DFT results

Formula; Space group; Case; Method; Remark; Result
D019 MoCo3; -; Rh_{Mo}, substituted fraction x = 1/6; BEEF-vdW; doubtful: it includes the strain energy of another functional's geometry; substitution energy 0.87 eV
Ir3PtGe4; Pm; Cu_{Ir} (site 1 of 3), substituted fraction x = 1/12; MACE-MPA-0 (machine-learned potential); -; substitution energy 0.59 eV
Au3Ag; P63/mmc; (0001)-oriented surface, film 7.2 angstroms in thickness; r2SCAN meta-GGA; -; work function 5.19 eV
CsNaCuP; P21/m; Sn_{P}, substituted fraction x = 1/8; HSE06 hybrid DFT; -; substitution energy 1.80 eV
CuAl2-type Ta2Ni; I4/mcm; Ti substituting for Ni, 1 in 8; PET-OMat-S (machine-learned potential); -; substitution energy 1.85 eV
HfPt3Se5Te3; P3m1; As_{Te} (site 2 of 3), substituted fraction x = 1/9; rVV10; -; density of states within about 0.4 eV of the Fermi level 0.307 states/eV per atom
Ca6RuO8; I4/mmm; neutral H_{i}, 30 atoms/cell; DFT-LDA; -; "net spin moment of the cell 3 μB; largest spin moment on one atom 1.259 μB"
Y4Ir2Pd; C2/m; -; r2SCAN meta-GGA; -; volume 22.8 Å³ per atom
tetragonal GeO2; -; Bi_{Ge}, substituted fraction x = 1/8; DFT (PBEsol); doubtful; "net spin moment of the cell 0.110 μB; largest spin moment on one atom 0.027 μB"
LiMgBN2; I-4m2; (100)-oriented surface, film 3.8 angstroms in thickness; DFT-LDA; -; theoretical smallest direct gap 2.727 eV
ordered CuAlS1.5Te0.5; C2; As_{Te}, substituted fraction x = 1/4; DFT-LDA; doubtful; "net spin moment of the cell 0.317 μB; largest spin moment on one atom 0.108 μB"
Rb2ThSnS4; P2/m; -; r2SCAN meta-GGA; -; "lattice constant a 7.409 Å; lattice constant b 4.247 Å; lattice constant c 7.951 Å"
Mg3La3Pd2In; P-62m; -; HSE06 hybrid DFT; doubtful: it includes the strain energy of another functional's geometry; formation energy -0.62 eV per atom
Pb4SnSeTe4; R-3m; Ga_{Sn}, substituted fraction x = 1/4; SevenNet-l3i5 (machine-learned potential); -; substitution energy 0.30 eV
ordered CdSe0.75Te0.25; Amm2; -; HSE06 hybrid DFT; -; "theoretical widest gap near the Fermi level 1.152 eV; theoretical gap between filled and empty levels 1.152 eV"
CoPt2Ni; Pmm2; (110)-oriented surface, film 6.5 angstroms in thickness; r2SCAN meta-GGA; doubtful; spin polarisation near the Fermi level -73.34 %
AlGeO3; P-31m; (10-10) surface, 16.8 Å film; HSE06 hybrid DFT; -; theoretical smallest direct gap 4.704 eV
LaPtNiAl; R3m; neutral Ni_{Pt}, 32-atom host supercell, chemical potentials taken from the elemental phases; MACE-MPA-0 (machine-learned potential); -; formation energy 1.27 eV
YbAuSb; P63mc; -; HSE06 hybrid DFT; -; theoretical band gap 0.00 eV
Zr2TaSe6; C2/m; -; rVV10; -; lowest optical phonon at the zone centre (negative if imaginary) 53.75 cm⁻¹
ordered Mg1.5Zn0.5Pt3Si; R3m; -; PET-OMAD-S (machine-learned potential); -; volume 15.7 Å³ per atom
Ni2In3; P-3m1; Li_{Ni}, substituted fraction x = 1/12; AM05; doubtful: it includes the strain energy of another functional's geometry; substitution energy 0.12 eV
Zr3Nb2N5; C2/m; -; WC; -; density of states within about 0.2 eV of the Fermi level 0.321 states/eV per atom
Ti3MoCo2; Cmmm; -; EAM (force field); -; volume 15.2 Å³ per atom